Computed values

When orthorhombic W2MoO9 (space group Cmmm) ([001]–[010] shear strain: +0.75%) is calculated with DFT (PBEsol) (remark: doubtful: the gap is so narrow that the bands may be inverted), the mean electron mass is 0.22 m_e.
We ran DFT (PBEsol) on tetragonal NaCuO (space group I4/mmm) (+1% isotropic strain within the (001) plane) and found that its mean electron mass is 0.59 m_e.
When cubic perovskite MgTiO3 is calculated with LDA (VWN), the mean electron mass is 0.31 m_e.
When half-Heusler ScPtSb is calculated with r2SCAN meta-GGA, the mean electron mass is 1.11 m_e.
We ran DFT (PBEsol) on tetragonal Cu4TiS4 (space group I-42m) (under biaxial strain of -4.5% in the (001) plane, other dimensions fixed) and found that its mean electron mass is 0.75 m_e.
When monoclinic SiGeO4 (space group P21/c) (+0.75% isotropic strain within the (001) plane) is calculated with DFT (PBEsol), the mean electron mass is 0.35 m_e.
We ran DFT (PBEsol) on BAl5N5P (space group P3m1) (+1.6% uniaxial strain along [0001]) and found that its mean electron mass is 0.64 m_e.
When alpha-SnSe is calculated with r2SCAN meta-GGA (remark: doubtful), the mean electron mass is 0.21 m_e.
When rhombohedral Li2TaNbO6 (space group R3) (under biaxial strain of -2.25% in the (11-20) plane, other dimensions fixed) is calculated with vdW-DF-cx (remark: doubtful), the mean electron mass is 1.10 m_e.
When trigonal MgCd3Zn2S6 (space group P3m1) is calculated with r2SCAN meta-GGA, the mean electron mass is 0.19 m_e.
We ran r2SCAN meta-GGA on trigonal SnGeS4 (space group P3m1) and found that its mean electron mass is 0.40 m_e.
When trigonal PbMgSeTe (space group P3m1) is calculated with DFT-LDA, the mean electron mass is 0.38 m_e.
When tetragonal NaLaTi2O6 (space group I-42m) is calculated with PBEsol+U (remark: doubtful), the mean electron mass is 0.89 m_e.
When tetragonal Li2GeWO6 (space group P4/m) is calculated with r2SCAN meta-GGA, the mean electron mass is 0.40 m_e.
We ran r2SCAN meta-GGA on rhombohedral CaCN2 (space group R-3m) (under biaxial strain of +1% in the (0001) plane, other dimensions fixed) and found that its mean electron mass is 0.60 m_e.
When rhombohedral ScInO3 (space group R32) (+2% isotropic strain within the (0001) plane) is calculated with mBJ (remark: doubtful: the differences between the cells may be largely numerical noise or rounding), the mean electron mass is 0.48 m_e.